Simulation summary

compound & case & functional & remark & mean cation q_Bader (cation layer 7 from the +P face) [e] & mean cation q_Bader (cation layer 8 from the +P face) [e] & mean cation q_Bader (cation layer 9 from the +P face) [e] & mean cation q_Bader (cation layer 10 from the +P face) [e] & mean cation q_Bader (cation layer 11 from the +P face) [e] & mean cation q_Bader (cation layer 12 from the +P face) [e] \\
\hline
isolated slab with 12 metal-atom layers built from bulk ferroelectric Pca21 Hf₀.₅Zr₀.₅O₂ in the (011) orientation & polar axis c, Hf and Zr in alternate planes, 1×2 cell, with 1 × (O²⁻ added on the positive face and O²⁻ taken off on the negative face) per 75 Å² cell & r2SCAN+rVV10 & not checked against measurements & 2.67 & 2.67 & 2.67 & 2.66 & 2.66 & 2.60 \\